Calculated properties

We ran r2SCAN+rVV10 on r2SCAN geometries on cleavage through a sheet of Se on Si sites in the (111) plane of cobalt silicide CoSi2 (Fm-3m, No. 225) (CaF2-type structure, Se areal density 2.05 nm⁻² or 1 per 4 in-plane primitive cells, neutral supercell, cut between layers spaced 1.53 Å, Si outermost on both faces) (remark: not checked against measurements) and found that its change in the work of rigid separation from the pure host value, per selenium atom is -2.15 eV, its peak cohesive stress in unrelaxed cleavage, approximated by the stress at r2SCAN's peak-stress opening is 26.4 GPa and its relative change in maximum cleavage stress with respect to the pristine crystal, estimated at the separation where the r²SCAN traction peaks is -17.1 %.